Computed values

BaNi₂P₂(101) surface (space group I4/mmm, No. 139) (11.3 Å film) was studied in LDA, where its WF equals 4.42 eV.
trilithium arsenide(111) surface (space group Pm-3m, No. 221) (9.1 Å film) was studied in PBEsol, where its WF equals 3.78 eV.
A thin (110)-oriented layer of silicon(IV) oxide (about 12 Å thick, with Se for the outermost O) was studied in PBE, where its WF equals 3.31 eV.
Within PBEsol, NiPt(11-20) surface (space group R-3m, No. 166) (6.7 Å film) is found to have a WF of 4.53 eV.